DFT results

mBJ gives Al4GaN5 [I4/m] (-1.5% uniaxial strain along [100]) a mean electron mass of 0.43 electron masses.